{"compound": "AcFeO3", "space_group": "#74", "method": "HSE06", "calculated energy band gap [eV]": 3.69}
{"compound": "SiTe3", "space_group": "Pna21", "method": "r2SCAN", "volume [Å3/atom]": 37.5}
{"compound": "La7B", "space_group": "C2/m", "method": "r2SCAN", "max. atomic moment [μB]": 0.14, "saturation magnetic polarisation Js [T]": 0.00, "absolute value of the spin polarization at EF [%]": 0.00}
{"compound": "NaAg2F6", "space_group": "#15", "method": "HSE06", "formation energy [eV atom⁻¹]": -1.47}
{"compound": "Ba2Ru2ZnSb4", "space_group": "#8", "method": "r2SCAN", "volume [Å3/atom]": 27.4}
{"compound": "La2NiInO6", "space_group": "#14", "method": "r2SCAN", "calculated smallest direct band-gap energy Eg,dir [eV]": 1.10}
{"compound": "La3Pd7Ge4", "space_group": "#12", "method": "r2SCAN", "K0 [GPa]": 108}
{"compound": "ZnScNb2N5", "space_group": "C2/m", "method": "r2SCAN", "mass per unit volume [g/cm^3]": 5.61, "cohesive energy of the solid [eV atom⁻¹]": 5.75}